Relaxed structures from a DFT study of the reaction O-H* + PCl3 → O-PCl2* + HCl (first ligand exchange) on hydroxylated α-Al2O3(0001), with 15.3 bridging OH per nm²

They can include metastable forms, forms that only their symmetry keeps from distorting, and reference structures, such as a clean host or a free molecule. Many lattices were held, and may come from another functional. Learned potentials proposed many of the starting structures, and made any amorphous part.

A slab (49 Al, 3 Cl, 21 H, 84 O and 1 P atoms), relaxed in r2SCAN+rVV10 with the first 35 atoms held:
158
Lattice="12.5758 0 0 -6.2879 10.891 0 0 0 25" pbc="T T F"
Al 0.001 0 6
Al 8.085 1.556 6
Al 3.594 3.112 6
Al -0.897 4.668 6
Al 7.187 6.224 6
Al 2.696 7.78 6
Al -1.796 9.335 6
O 11.002 0.59 6.137
O 1.299 1.069 6.137
O 3.871 1.453 6.137
O 6.511 2.146 6.137
O 9.383 2.625 6.137
O -0.621 3.009 6.137
O 2.019 3.702 6.137
O 4.892 4.181 6.137
O 7.464 4.565 6.137
O -2.472 5.258 6.137
O 0.401 5.737 6.137
O 2.972 6.121 6.137
O 5.612 6.814 6.137
O -4.091 7.293 6.137
O -1.519 7.677 6.137
O 1.121 8.369 6.137
O 3.994 8.848 6.137
O 6.565 9.233 6.137
O -3.37 9.925 6.137
O -0.498 10.404 6.137
O 2.074 10.789 6.137
Al 5.391 1.038 7.002
Al 0.899 2.594 7.002
Al 8.984 4.149 7.002
Al 4.492 5.705 7.002
Al 0.001 7.261 7.002
Al -4.491 8.817 7.002
Al 3.594 10.373 7.002
Al 2.695 0.519 7.278
Al 10.78 2.075 7.278
Al 6.289 3.631 7.277
Al 1.797 5.187 7.278
Al -2.694 6.742 7.278
Al 5.39 8.299 7.278
Al 0.899 9.854 7.278
O 4.277 0.067 8.278
O 6.788 0.559 8.276
O 9.599 0.932 8.277
O -0.215 1.622 8.278
O 2.296 2.116 8.277
O 5.108 2.489 8.277
O 7.869 3.178 8.278
O 10.381 3.671 8.276
O 0.617 4.044 8.277
O 3.378 4.734 8.278
O 5.889 5.226 8.276
O 8.7 5.599 8.277
O -1.114 6.29 8.277
O 1.398 6.782 8.276
O 4.208 7.154 8.278
O 6.971 7.846 8.278
O -3.093 8.339 8.276
O -0.283 8.711 8.276
O 2.48 9.402 8.278
O 4.991 9.894 8.276
O -4.774 10.267 8.276
Al 8.087 1.555 9.149
Al 3.595 3.111 9.146
Al -0.897 4.667 9.149
Al 7.188 6.223 9.15
Al 2.695 7.778 9.149
Al -1.795 9.334 9.15
Al -6.286 10.89 9.149
Al 5.39 1.037 9.606
Al 0.897 2.595 9.608
Al 8.981 4.15 9.606
Al 4.489 5.708 9.604
Al -0.002 7.262 9.606
Al -4.493 8.817 9.606
Al 3.591 10.372 9.607
O 8.361 0.121 10.459
O 11.187 0.478 10.463
O 1.112 0.964 10.461
O 3.87 1.678 10.456
O 6.697 2.033 10.462
O 9.197 2.52 10.462
O -0.623 3.233 10.458
O 2.207 3.593 10.466
O 4.704 4.079 10.465
O 7.463 4.789 10.459
O -2.288 5.145 10.463
O 0.211 5.631 10.458
O 2.968 6.34 10.459
O 5.8 6.699 10.462
O 8.298 7.187 10.462
O -1.52 7.902 10.459
O 1.307 8.257 10.461
O 3.806 8.741 10.46
O 6.565 9.457 10.459
O -3.185 9.813 10.463
O -0.684 10.298 10.462
Al 2.696 0.517 11.38
Al 10.782 2.073 11.382
Al 6.293 3.629 11.378
Al 1.79 5.187 11.384
Al -2.693 6.742 11.382
Al 5.393 8.297 11.381
Al 0.901 9.851 11.384
Al 12.554 0.019 11.718
Al 8.065 1.575 11.717
Al 3.577 3.127 11.71
Al -0.922 4.688 11.716
Al 7.166 6.244 11.718
Al 2.675 7.798 11.717
Al -1.818 9.356 11.717
O 4.222 7.314 12.545
O 6.941 0.441 12.604
H 4.822 0.602 12.643
O 9.606 1.1 12.562
O -0.422 1.542 12.623
O 2.449 2 12.595
H 0.334 2.156 12.64
O 5.118 2.651 12.555
O 7.663 3.097 12.623
O -2.043 3.554 12.604
H 8.421 3.709 12.642
O 0.622 4.214 12.555
O 3.181 4.653 12.638
O 6.047 5.106 12.615
H 3.927 5.283 12.617
O 8.707 5.767 12.562
O -1.322 6.21 12.621
O 1.542 6.667 12.589
H -0.567 6.824 12.639
O 6.763 7.765 12.622
O -2.942 8.222 12.603
H 7.517 8.38 12.646
O -0.276 8.88 12.562
O 2.274 9.317 12.624
O 5.14 9.776 12.601
H 3.03 9.93 12.646
O -4.767 10.436 12.561
O -2.221 10.878 12.622
H 7.338 0.156 13.432
H 2.823 1.71 13.431
H -1.645 3.267 13.431
H 6.481 4.799 13.417
H -2.544 7.935 13.43
H 5.526 9.488 13.433
H 9.774 1.359 13.468
H 5.295 2.914 13.459
H 0.785 4.441 13.472
H 8.876 6.029 13.468
H 1.879 6.429 13.457
H 4.4 7.515 13.464
H -0.112 9.14 13.469
H -4.598 10.692 13.468
P 3.755 4.311 15.437
Cl 1.902 3.419 15.598
Cl 3.203 6.298 15.609
Cl 4.441 4.003 17.369

A slab (49 Al, 3 Cl, 21 H, 84 O and 1 P atoms), relaxed in r2SCAN+rVV10 with the first 35 atoms held:
158
Lattice="12.5758 0 0 -6.2879 10.891 0 0 0 25" pbc="T T F"
Al 0.001 0 6
Al 8.085 1.556 6
Al 3.594 3.112 6
Al -0.897 4.668 6
Al 7.187 6.224 6
Al 2.696 7.78 6
Al -1.796 9.335 6
O 11.002 0.59 6.137
O 1.299 1.069 6.137
O 3.871 1.453 6.137
O 6.511 2.146 6.137
O 9.383 2.625 6.137
O -0.621 3.009 6.137
O 2.019 3.702 6.137
O 4.892 4.181 6.137
O 7.464 4.565 6.137
O -2.472 5.258 6.137
O 0.401 5.737 6.137
O 2.972 6.121 6.137
O 5.612 6.814 6.137
O -4.091 7.293 6.137
O -1.519 7.677 6.137
O 1.121 8.369 6.137
O 3.994 8.848 6.137
O 6.565 9.233 6.137
O -3.37 9.925 6.137
O -0.498 10.404 6.137
O 2.074 10.789 6.137
Al 5.391 1.038 7.002
Al 0.899 2.594 7.002
Al 8.984 4.149 7.002
Al 4.492 5.705 7.002
Al 0.001 7.261 7.002
Al -4.491 8.817 7.002
Al 3.594 10.373 7.002
Al 2.696 0.519 7.278
Al 10.78 2.075 7.279
Al 6.289 3.631 7.278
Al 1.798 5.187 7.278
Al -2.694 6.742 7.278
Al 5.39 8.298 7.279
Al 0.899 9.855 7.278
O 4.276 0.067 8.278
O 6.788 0.559 8.276
O 9.599 0.932 8.277
O -0.215 1.622 8.278
O 2.297 2.115 8.276
O 5.107 2.488 8.277
O 7.869 3.179 8.279
O 10.38 3.672 8.276
O 0.616 4.044 8.276
O 3.378 4.734 8.278
O 5.889 5.227 8.276
O 8.701 5.6 8.278
O -1.114 6.29 8.278
O 1.398 6.782 8.276
O 4.209 7.155 8.277
O 6.971 7.846 8.279
O -3.093 8.338 8.276
O -0.283 8.711 8.277
O 2.479 9.402 8.279
O 4.991 9.894 8.276
O -4.774 10.267 8.277
Al 8.086 1.555 9.15
Al 3.595 3.11 9.149
Al -0.896 4.666 9.147
Al 7.187 6.222 9.149
Al -1.796 9.334 9.147
Al -6.287 10.89 9.148
Al 2.696 7.778 9.15
Al 5.389 1.039 9.606
Al 0.898 2.594 9.606
Al 8.98 4.151 9.607
Al 4.489 5.705 9.607
Al -0.002 7.262 9.606
Al -4.494 8.818 9.606
Al 3.59 10.373 9.607
O 8.361 0.123 10.459
O 11.187 0.477 10.462
O 1.112 0.964 10.461
O 3.87 1.677 10.459
O 6.696 2.033 10.464
O 9.196 2.52 10.461
O -0.624 3.232 10.454
O 2.207 3.589 10.461
O 4.706 4.075 10.461
O 7.461 4.79 10.459
O -2.286 5.147 10.469
O 0.212 5.632 10.463
O 2.97 6.345 10.46
O 5.796 6.702 10.463
O 8.298 7.188 10.461
O -1.522 7.896 10.461
O 1.306 8.257 10.462
O 3.806 8.743 10.462
O 6.563 9.457 10.459
O -3.185 9.813 10.462
O -0.685 10.298 10.458
Al 2.697 0.517 11.382
Al 10.779 2.072 11.38
Al 6.29 3.629 11.384
Al 1.801 5.184 11.383
Al -2.696 6.741 11.384
Al 5.389 8.297 11.384
Al 0.901 9.853 11.381
Al 12.554 0.02 11.716
Al 8.063 1.576 11.718
Al 3.573 3.132 11.716
Al -0.914 4.678 11.711
Al 7.162 6.244 11.715
Al 2.671 7.799 11.719
Al -1.816 9.357 11.712
O 0.63 4.205 12.546
O -0.274 8.878 12.55
O 6.938 0.442 12.603
H 4.825 0.598 12.644
O 9.605 1.102 12.563
O -0.423 1.543 12.62
O 2.451 1.997 12.605
H 0.332 2.158 12.639
O 5.114 2.656 12.562
O 7.662 3.098 12.623
O -2.041 3.554 12.604
H 8.416 3.714 12.645
O 3.171 4.654 12.622
O 6.041 5.11 12.604
H 3.925 5.27 12.644
O 8.705 5.771 12.561
O -1.308 6.2 12.641
O 1.543 6.665 12.603
H -0.549 6.816 12.644
O 4.213 7.324 12.563
O 6.762 7.765 12.622
O -2.94 8.221 12.6
H 7.514 8.383 12.642
O 2.272 9.322 12.622
O 5.142 9.778 12.604
H 3.027 9.936 12.643
O -4.768 10.435 12.563
O -2.219 10.875 12.622
H 7.333 0.15 13.429
H 2.856 1.708 13.428
H -1.633 3.258 13.423
H 6.438 4.826 13.432
H 1.924 6.378 13.437
H -2.553 7.975 13.445
H 5.539 9.492 13.431
H 9.773 1.369 13.468
H 5.282 2.916 13.469
H 0.794 4.429 13.463
H 8.853 6.046 13.468
H 4.377 7.58 13.471
H -0.11 9.11 13.464
H -4.604 10.705 13.467
P -1.985 5.93 15.471
Cl -0.706 4.314 15.628
Cl -0.638 7.479 15.651
Cl -2.755 5.925 17.391

A slab (49 Al, 3 Cl, 21 H, 84 O and 1 P atoms), relaxed in r2SCAN+rVV10 with the first 35 atoms held:
158
Lattice="12.5758 0 0 -6.2879 10.891 0 0 0 25" pbc="T T F"
Al 0.001 0 6
Al 8.085 1.556 6
Al 3.594 3.112 6
Al -0.897 4.668 6
Al 7.187 6.224 6
Al 2.696 7.78 6
Al -1.796 9.335 6
O 11.002 0.59 6.137
O 1.299 1.069 6.137
O 3.871 1.453 6.137
O 6.511 2.146 6.137
O 9.383 2.625 6.137
O -0.621 3.009 6.137
O 2.019 3.702 6.137
O 4.892 4.181 6.137
O 7.464 4.565 6.137
O -2.472 5.258 6.137
O 0.401 5.737 6.137
O 2.972 6.121 6.137
O 5.612 6.814 6.137
O -4.091 7.293 6.137
O -1.519 7.677 6.137
O 1.121 8.369 6.137
O 3.994 8.848 6.137
O 6.565 9.233 6.137
O -3.37 9.925 6.137
O -0.498 10.404 6.137
O 2.074 10.788 6.137
Al 5.39 1.038 7.002
Al 0.899 2.594 7.002
Al 8.984 4.149 7.002
Al 4.492 5.705 7.002
Al 0.001 7.261 7.002
Al -4.49 8.817 7.002
Al 3.594 10.373 7.002
Al 2.696 0.519 7.279
Al 10.78 2.075 7.279
Al 6.289 3.631 7.278
Al 1.797 5.187 7.279
Al -2.694 6.742 7.278
Al 5.39 8.299 7.279
Al 0.899 9.854 7.278
O 4.276 0.067 8.279
O 6.788 0.559 8.276
O 9.599 0.932 8.277
O -0.215 1.623 8.279
O 2.296 2.115 8.277
O 5.108 2.488 8.277
O 7.869 3.178 8.279
O 10.381 3.671 8.276
O 0.617 4.044 8.278
O 3.378 4.733 8.279
O 5.889 5.226 8.276
O 8.7 5.599 8.277
O -1.114 6.29 8.278
O 1.398 6.782 8.276
O 4.208 7.154 8.278
O 6.97 7.846 8.279
O -3.094 8.338 8.276
O -0.283 8.711 8.277
O 2.479 9.402 8.278
O 4.991 9.894 8.277
O -4.774 10.267 8.277
Al 0.002 -0.001 9.15
Al 8.087 1.554 9.15
Al 3.595 3.11 9.147
Al -0.897 4.666 9.149
Al 7.187 6.222 9.15
Al 2.695 7.779 9.149
Al -1.796 9.334 9.15
Al 5.389 1.037 9.606
Al 0.896 2.595 9.608
Al 8.98 4.15 9.607
Al 4.488 5.707 9.606
Al -0.003 7.262 9.606
Al -4.494 8.817 9.607
Al 3.591 10.373 9.607
O 8.36 0.121 10.46
O 11.187 0.477 10.464
O 1.111 0.964 10.462
O 3.869 1.678 10.456
O 6.697 2.033 10.462
O 9.196 2.519 10.462
O -0.624 3.233 10.458
O 2.206 3.592 10.467
O 4.704 4.078 10.466
O 7.461 4.788 10.46
O -2.289 5.145 10.463
O 0.21 5.631 10.459
O 2.967 6.339 10.46
O 5.798 6.699 10.463
O 8.297 7.187 10.462
O -1.521 7.902 10.459
O 1.306 8.257 10.461
O 3.806 8.741 10.46
O 6.563 9.457 10.459
O -3.185 9.813 10.462
O -0.684 10.299 10.462
Al 2.696 0.516 11.381
Al 10.781 2.073 11.383
Al 6.293 3.628 11.38
Al 1.789 5.187 11.385
Al -2.694 6.741 11.383
Al 5.392 8.297 11.381
Al 0.901 9.851 11.384
Al 12.553 0.019 11.719
Al 8.064 1.574 11.717
Al 3.577 3.126 11.71
Al -0.923 4.688 11.716
Al 7.164 6.243 11.718
Al 2.674 7.797 11.716
Al -1.818 9.355 11.717
O 4.22 7.316 12.544
O 6.94 0.441 12.604
H 4.821 0.603 12.643
O 9.605 1.1 12.563
O -0.423 1.542 12.623
O 2.449 2.001 12.598
H 0.332 2.157 12.64
O 5.118 2.65 12.556
O 7.663 3.097 12.623
O -2.044 3.554 12.605
H 8.42 3.709 12.642
O 0.621 4.214 12.556
O 3.182 4.653 12.638
O 6.045 5.106 12.615
H 3.93 5.281 12.615
O 8.706 5.767 12.562
O -1.323 6.21 12.621
O 1.544 6.665 12.593
H -0.567 6.824 12.641
O 6.762 7.765 12.622
O -2.943 8.222 12.604
H 7.517 8.379 12.644
O -0.277 8.88 12.563
O 2.272 9.316 12.624
O 5.139 9.776 12.602
H 3.029 9.929 12.647
O -4.767 10.436 12.561
O -2.221 10.878 12.622
H 7.336 0.157 13.433
H 2.826 1.705 13.431
H -1.645 3.269 13.433
H 6.473 4.802 13.422
H -2.546 7.936 13.431
H 5.524 9.484 13.433
H 9.772 1.359 13.469
H 5.292 2.91 13.462
H 0.781 4.443 13.473
H 8.877 6.025 13.469
H 1.894 6.423 13.455
H 4.391 7.523 13.464
H -0.112 9.141 13.47
H -4.596 10.682 13.471
P 3.76 4.318 15.428
Cl 1.885 3.474 15.597
Cl 3.267 6.321 15.61
Cl 4.444 3.982 17.356

A slab (49 Al, 3 Cl, 21 H, 84 O and 1 P atoms), relaxed in r2SCAN+rVV10 with the first 35 atoms held:
158
Lattice="12.5758 0 0 -6.2879 10.891 0 0 0 25" pbc="T T F"
Al 0.001 0 6
Al 8.085 1.556 6
Al 3.594 3.112 6
Al -0.897 4.668 6
Al 7.187 6.224 6
Al 2.696 7.78 6
Al -1.796 9.335 6
O 11.002 0.59 6.137
O 1.299 1.069 6.137
O 3.871 1.453 6.137
O 6.511 2.146 6.137
O 9.383 2.625 6.137
O -0.621 3.009 6.137
O 2.019 3.702 6.137
O 4.892 4.181 6.137
O 7.464 4.565 6.137
O -2.472 5.258 6.137
O 0.401 5.737 6.137
O 2.972 6.121 6.137
O 5.612 6.814 6.137
O -4.091 7.293 6.137
O -1.519 7.677 6.137
O 1.121 8.369 6.137
O 3.994 8.848 6.137
O 6.565 9.233 6.137
O -3.37 9.925 6.137
O -0.498 10.404 6.137
O 2.074 10.789 6.137
Al 5.391 1.038 7.002
Al 0.899 2.594 7.002
Al 8.984 4.149 7.002
Al 4.492 5.705 7.002
Al 0.001 7.261 7.002
Al -4.491 8.817 7.002
Al 3.594 10.373 7.002
Al 2.695 0.521 7.278
Al 10.781 2.075 7.279
Al 6.288 3.63 7.277
Al 1.797 5.187 7.279
Al -2.694 6.742 7.278
Al 5.39 8.299 7.279
Al 0.9 9.854 7.278
O 4.276 0.067 8.277
O 6.789 0.558 8.273
O 9.602 0.93 8.277
O -0.216 1.624 8.278
O 2.295 2.116 8.275
O 5.109 2.488 8.274
O 7.871 3.177 8.277
O 10.381 3.672 8.275
O 0.614 4.046 8.277
O 3.379 4.735 8.277
O 5.889 5.226 8.274
O 8.699 5.6 8.278
O -1.115 6.292 8.281
O 1.397 6.782 8.277
O 4.209 7.155 8.277
O 6.971 7.845 8.278
O -3.094 8.339 8.279
O -0.284 8.71 8.278
O 2.481 9.4 8.278
O 4.994 9.894 8.279
O -4.774 10.267 8.278
Al 8.089 1.552 9.146
Al 7.185 6.222 9.145
Al -1.796 9.338 9.145
Al 0.002 0.003 9.153
Al 3.594 3.11 9.15
Al -0.897 4.667 9.153
Al 2.696 7.777 9.15
Al 5.39 1.041 9.603
Al 0.897 2.599 9.61
Al 8.983 4.146 9.604
Al 4.485 5.702 9.605
Al -0.004 7.263 9.609
Al -4.491 8.82 9.603
Al 3.598 10.372 9.609
O 3.874 1.686 10.448
O 8.364 0.117 10.455
O 11.197 0.47 10.472
O 1.109 0.964 10.459
O 6.701 2.027 10.458
O 9.201 2.515 10.456
O -0.624 3.235 10.462
O 2.207 3.6 10.456
O 4.71 4.075 10.461
O 7.46 4.781 10.456
O -2.29 5.149 10.46
O 0.207 5.635 10.466
O 2.969 6.347 10.459
O 5.795 6.694 10.462
O 8.29 7.187 10.467
O -1.53 7.908 10.468
O 1.305 8.258 10.463
O 3.81 8.741 10.464
O 6.571 9.444 10.466
O -3.19 9.822 10.47
O -0.678 10.297 10.452
Al 2.702 0.553 11.389
Al 10.786 2.069 11.385
Al 6.291 3.61 11.382
Al 1.795 5.188 11.388
Al -2.704 6.744 11.369
Al 5.393 8.289 11.381
Al 0.905 9.85 11.383
Al 0.012 -0.001 11.724
Al 8.074 1.566 11.711
Al 3.581 3.146 11.721
Al -0.928 4.698 11.725
Al 7.148 6.203 11.708
Al 2.676 7.798 11.718
Al -1.805 9.378 11.703
O 8.706 5.782 12.549
O 4.085 0.003 12.6
O 6.946 0.438 12.599
H 4.829 0.629 12.637
O 9.615 1.094 12.556
O -0.4 1.543 12.622
O 2.432 2.034 12.554
H 0.36 2.156 12.616
O 5.119 2.642 12.553
O 7.671 3.087 12.617
O -2.054 3.559 12.593
H 8.434 3.692 12.629
O 0.614 4.226 12.559
O 3.169 4.663 12.624
O 6.034 5.081 12.602
O -1.349 6.236 12.618
O 1.543 6.674 12.598
H -0.59 6.846 12.647
O 4.218 7.322 12.563
O 6.749 7.712 12.64
H 7.59 8.188 12.649
O -3 8.286 12.611
O -0.287 8.879 12.565
O 2.273 9.319 12.622
O 5.176 9.762 12.614
H 3.019 9.945 12.648
O -4.741 10.564 12.639
H 3.915 5.288 12.65
H -4.306 9.737 12.875
H 7.333 0.163 13.435
H 2.647 1.693 13.426
H 6.419 4.8 13.437
H 1.911 6.391 13.439
H -2.618 7.991 13.445
H 5.592 9.475 13.433
H 9.749 1.363 13.468
H 5.284 2.865 13.469
H -1.731 3.298 13.461
H 0.804 4.399 13.481
H 8.9 5.947 13.471
H 4.377 7.587 13.47
H -0.125 9.154 13.469
P -0.258 0.742 15.318
Cl 1.141 2.24 15.539
Cl 10.584 1.871 15.639
Cl 6.176 10.781 17.21

A slab (49 Al, 2 Cl, 20 H, 84 O and 1 P atoms), relaxed in r2SCAN+rVV10 with the first 35 atoms held:
156
Lattice="12.5758 0 0 -6.2879 10.891 0 0 0 25" pbc="T T F"
Al 0.001 0 6
Al 8.085 1.556 6
Al 3.594 3.112 6
Al -0.897 4.668 6
Al 7.187 6.224 6
Al 2.696 7.78 6
Al -1.796 9.335 6
O 11.002 0.59 6.137
O 1.299 1.069 6.137
O 3.871 1.453 6.137
O 6.511 2.146 6.137
O 9.383 2.625 6.137
O -0.621 3.009 6.137
O 2.019 3.702 6.137
O 4.892 4.181 6.137
O 7.464 4.565 6.137
O -2.472 5.258 6.137
O 0.401 5.737 6.137
O 2.972 6.121 6.137
O 5.612 6.814 6.137
O -4.091 7.293 6.137
O -1.519 7.677 6.137
O 1.121 8.369 6.137
O 3.994 8.848 6.137
O 6.565 9.233 6.137
O -3.37 9.925 6.137
O -0.498 10.404 6.137
O 2.074 10.789 6.137
Al 5.391 1.038 7.002
Al 0.899 2.594 7.002
Al 8.984 4.149 7.002
Al 4.492 5.705 7.002
Al 0.001 7.261 7.002
Al -4.491 8.817 7.002
Al 3.594 10.373 7.002
Al 2.696 0.518 7.276
Al 10.778 2.075 7.277
Al 6.29 3.631 7.279
Al 1.798 5.188 7.278
Al -2.695 6.743 7.279
Al 5.391 8.299 7.281
Al 0.899 9.856 7.279
O 4.277 0.067 8.275
O 6.79 0.562 8.275
O 9.599 0.933 8.276
O -0.215 1.622 8.277
O 2.297 2.111 8.269
O 5.109 2.488 8.274
O 7.871 3.18 8.278
O 10.381 3.671 8.273
O 0.617 4.046 8.279
O 3.375 4.737 8.287
O 5.888 5.226 8.273
O 8.701 5.6 8.276
O -1.108 6.288 8.281
O 1.4 6.784 8.283
O 4.2 7.151 8.288
O 6.97 7.846 8.275
O -3.092 8.339 8.272
O -0.278 8.711 8.28
O 2.475 9.404 8.281
O 4.99 9.894 8.274
O -4.774 10.267 8.274
Al 3.599 3.102 9.141
Al -0.9 4.663 9.146
Al 7.185 6.223 9.148
Al -1.796 9.336 9.148
Al 8.088 1.558 9.153
Al 2.691 7.788 9.159
Al 6.289 10.885 9.15
Al 5.396 1.037 9.607
Al 0.89 2.579 9.595
Al 8.981 4.153 9.608
Al 4.488 5.708 9.613
Al -0.001 7.27 9.609
Al -4.492 8.819 9.605
Al 3.592 10.38 9.609
O 2.214 3.561 10.437
O 5.802 6.702 10.45
O -1.527 7.9 10.449
O 8.361 0.129 10.457
O 11.19 0.484 10.46
O 1.114 0.961 10.458
O 3.876 1.675 10.457
O 6.7 2.038 10.462
O 9.202 2.526 10.464
O -0.618 3.243 10.452
O 4.705 4.074 10.46
O 7.463 4.791 10.458
O -2.279 5.15 10.459
O 0.234 5.648 10.481
O 2.939 6.344 10.501
O 8.297 7.188 10.455
O 1.312 8.246 10.492
O 3.808 8.742 10.451
O 6.565 9.46 10.453
O -3.183 9.815 10.456
O -0.682 10.298 10.454
Al 1.815 5.115 11.312
Al 2.699 0.517 11.382
Al 10.788 2.083 11.387
Al 6.297 3.633 11.388
Al -2.704 6.747 11.379
Al 5.404 8.303 11.382
Al 0.901 9.865 11.391
Al 12.556 0.02 11.72
Al 8.067 1.581 11.725
Al 3.591 3.12 11.713
Al -0.917 4.707 11.719
Al 7.163 6.246 11.716
Al 2.702 7.834 11.741
Al -1.816 9.359 11.713
O 0.648 4.26 12.518
O 4.247 7.328 12.505
O -0.27 8.877 12.523
O 6.931 0.453 12.597
H 4.83 0.595 12.644
O 9.614 1.116 12.562
O -0.414 1.551 12.615
O 2.445 2.011 12.596
H 0.358 2.142 12.625
O 5.121 2.661 12.563
O 7.662 3.104 12.622
O -2.025 3.571 12.606
O 3.151 4.665 12.579
O 6.03 5.117 12.591
H 3.902 5.285 12.614
O 8.706 5.769 12.556
O -1.324 6.231 12.61
H -0.643 6.925 12.602
O 6.772 7.77 12.611
O -2.944 8.229 12.596
H 7.529 8.382 12.64
O 2.285 9.357 12.609
O 5.136 9.786 12.586
H 3.034 9.979 12.642
O -4.762 10.441 12.553
O -2.22 10.881 12.614
H 8.41 3.727 12.65
O 1.639 6.805 12.921
H 7.27 0.156 13.446
H 2.817 1.725 13.435
H -1.653 3.291 13.446
H 0.877 4.332 13.45
H 6.379 4.859 13.448
H 4.399 7.411 13.449
H -2.58 7.968 13.447
H 5.448 9.495 13.447
H 9.778 1.338 13.479
H 5.31 2.873 13.477
H 8.878 6.016 13.466
H -0.091 8.98 13.463
H -4.585 10.648 13.471
P 1.529 6.364 14.398
Cl 3.341 6.914 15.376
Cl 0.363 7.891 15.357

A slab (49 Al, 2 Cl, 20 H, 84 O and 1 P atoms), relaxed in r2SCAN+rVV10 with the first 35 atoms held:
156
Lattice="12.5758 0 0 -6.2879 10.891 0 0 0 25" pbc="T T F"
Al 0.001 0 6
Al 8.085 1.556 6
Al 3.594 3.112 6
Al -0.897 4.668 6
Al 7.187 6.224 6
Al 2.696 7.78 6
Al -1.796 9.335 6
O 11.002 0.59 6.137
O 1.299 1.069 6.137
O 3.871 1.453 6.137
O 6.511 2.146 6.137
O 9.383 2.625 6.137
O -0.621 3.009 6.137
O 2.019 3.702 6.137
O 4.892 4.181 6.137
O 7.464 4.565 6.137
O -2.472 5.258 6.137
O 0.401 5.737 6.137
O 2.972 6.121 6.137
O 5.612 6.814 6.137
O -4.091 7.293 6.137
O -1.519 7.677 6.137
O 1.121 8.369 6.137
O 3.994 8.848 6.137
O 6.565 9.233 6.137
O -3.37 9.925 6.137
O -0.498 10.404 6.137
O 2.074 10.789 6.137
Al 5.391 1.038 7.002
Al 0.899 2.594 7.002
Al 8.984 4.149 7.002
Al 4.492 5.705 7.002
Al 0.001 7.261 7.002
Al -4.491 8.817 7.002
Al 3.594 10.373 7.002
Al 2.696 0.518 7.276
Al 10.779 2.075 7.278
Al 6.29 3.631 7.279
Al 1.797 5.187 7.278
Al -2.694 6.743 7.279
Al 5.391 8.299 7.281
Al 0.898 9.857 7.278
O 4.278 0.067 8.274
O 6.791 0.562 8.275
O 9.599 0.933 8.277
O -0.215 1.621 8.277
O 2.297 2.11 8.267
O 5.11 2.488 8.273
O 7.871 3.18 8.278
O 10.382 3.671 8.273
O 0.617 4.046 8.277
O 3.374 4.739 8.288
O 5.888 5.227 8.274
O 8.701 5.6 8.276
O -1.109 6.289 8.278
O 1.402 6.785 8.282
O 4.2 7.15 8.291
O 6.969 7.845 8.276
O -3.093 8.339 8.272
O -0.277 8.711 8.279
O 2.475 9.404 8.282
O 4.989 9.893 8.276
O -4.775 10.266 8.273
Al 3.599 3.1 9.141
Al -0.899 4.665 9.148
Al 7.187 6.222 9.149
Al -1.796 9.336 9.149
Al 6.29 10.885 9.15
Al 8.088 1.559 9.154
Al 2.689 7.789 9.154
Al 5.396 1.037 9.607
Al 0.889 2.578 9.594
Al 8.984 4.153 9.609
Al 4.489 5.706 9.612
Al -0.004 7.271 9.609
Al -4.49 8.819 9.605
Al 3.592 10.381 9.61
O 2.215 3.559 10.431
O -1.528 7.902 10.447
O 8.362 0.126 10.461
O 11.19 0.483 10.462
O 1.114 0.96 10.456
O 3.877 1.675 10.457
O 6.7 2.037 10.463
O 9.203 2.525 10.464
O -0.616 3.243 10.452
O 4.708 4.074 10.457
O 7.464 4.792 10.457
O -2.278 5.151 10.459
O 0.234 5.651 10.471
O 2.937 6.346 10.511
O 5.797 6.702 10.457
O 8.297 7.188 10.457
O 1.31 8.246 10.493
O 3.808 8.739 10.455
O 6.565 9.459 10.452
O -3.184 9.816 10.456
O -0.682 10.299 10.453
Al 1.808 5.103 11.312
Al 2.7 0.518 11.384
Al 10.79 2.085 11.39
Al 6.297 3.632 11.387
Al -2.697 6.748 11.381
Al 5.406 8.304 11.377
Al 0.896 9.865 11.394
Al 12.558 0.025 11.719
Al 8.07 1.58 11.726
Al 3.59 3.123 11.713
Al -0.913 4.708 11.723
Al 7.167 6.246 11.718
Al 2.694 7.823 11.727
Al -1.818 9.36 11.714
O 0.65 4.279 12.515
O 4.241 7.328 12.532
O -0.273 8.884 12.523
O 6.934 0.452 12.597
H 4.825 0.599 12.648
O 9.615 1.112 12.564
O -0.411 1.552 12.615
O 2.441 2.014 12.587
H 0.354 2.152 12.636
O 5.119 2.665 12.567
O 7.665 3.105 12.621
O -2.024 3.568 12.606
H 8.416 3.724 12.646
O 3.157 4.672 12.565
O 6.036 5.116 12.597
H 3.911 5.288 12.59
O 8.708 5.768 12.555
O -1.332 6.226 12.612
O 6.768 7.77 12.614
O -2.946 8.23 12.597
H 7.526 8.381 12.643
O 2.292 9.346 12.613
O 5.141 9.785 12.589
H 3.037 9.974 12.64
O -4.764 10.441 12.555
O -2.222 10.881 12.614
H -0.619 6.884 12.653
O 1.596 6.816 12.965
H 2.788 1.751 13.444
H -1.644 3.302 13.448
H 0.865 4.439 13.442
H 6.409 4.842 13.439
H -2.577 7.964 13.444
H 5.487 9.505 13.44
H 7.255 0.163 13.456
H 9.778 1.351 13.477
H 5.287 2.902 13.479
H 8.895 6 13.465
H 4.434 7.481 13.458
H -0.105 9 13.465
H -4.583 10.658 13.47
P 2.026 6.93 14.453
Cl 1.291 5.154 15.386
Cl 0.543 8.192 15.383
